C24H24N2O2 (P-1) by r²SCAN+rVV10 -> electron occupation of the 2p subshell per carbon atom 2.8, barycentre of the filled part of the C 2p band referenced to the valence band edge E_v -4.33 eV, electron occupation of the 1s subshell per hydrogen atom 0.7, barycentre of the filled part of the H 1s band referenced to the valence band edge E_v -5.23 eV, electron occupation of the 2p subshell per oxygen atom 4.7, barycentre of the filled part of the O 2p band referenced to the valence band edge E_v -2.58 eV
Mg4PdSn3 (P4/mmm) by DFT (r2SCAN) -> shortest Mg–Pd distance 2.76 Å, shortest Mg–Sn distance 3.15 Å
Ti4Mn3Rh (Pmmm) by DFT (r2SCAN) -> μ_0M 0.16 T, degree of spin polarisation at the Fermi energy -73 %
Nb3NiAl3Ge2 (P-62m) by DFT (r2SCAN) -> plasma frequency 2.02 eV, r.m.s. Fermi speed 3.03 ×10⁵ m/s, ρ·λ 37.7 ×10⁻¹⁶ Ω m², minimum plasma frequency 1.85 eV, largest intraband plasma frequency 2.33 eV, resistivity–mean free path product along the best axis 28.0 ×10⁻¹⁶ Ω m²